DFT results

Crystal, System, Method, Remark, ⁸⁹Y Fermi contact coupling a_iso [MHz], Anisotropic ⁸⁹Y hyperfine parameter b (A∥ = a + 2b) [MHz]
cubic yttria, "Zr_Y-V_Y pair, charge -1, spin 1/2, on the Y site with 6 O at a mean 2.28 Å and the Y site with 6 O at a mean 2.28 Å, about C1 symmetry, nucleus: Y with 6 O at 2.11 to 2.40 Å, 2.4 Å from the atom with the most spin", PBEsol on HSE06 geometries, this charge is never the stable one; the isotropic part lacks core polarization, 4.88, -1.00